First-principles data

We ran HSE06 on Hf on La's site next to interstitial H in hexagonal La2O3 (space group P-3m1) (charge -1, spin 1/2, about Cs symmetry, nucleus: La with 7 O at 2.36 to 2.84 Å, 3.86 Å from the atom with the most spin) (remark: hardly checked against measurements for such a metal; a lower, rearranged state exists; the cell is far too small for this state; the orbital term is left out, and may be large; the isotropic part lacks core polarization) and found that its lanthanum-139 principal hyperfine constant closest to zero is 0.73 MHz, its principal ¹³⁹La hyperfine coupling of second-largest magnitude is -12.1 MHz and its ¹³⁹La A-tensor principal component (largest in magnitude) is -13.6 MHz.